Calculated properties

## SF6 on unpassivated InP(110), coverage 0.68 per nm², reacted: split into SF3 (unbound), 2 × F (on In) and F (on P), 3 S-F bonds opened
r²SCAN+rVV10 results
remark: this method missed its lab check; other products may be lower
reactive adsorption energy from the gas (negative if exothermic): -2.53 eV